According to r2SCAN, Au₂Mg₉Sr in I4₁/amd has a shear modulus of elasticity of 25 GPa and an elastic modulus (E) of 64 GPa.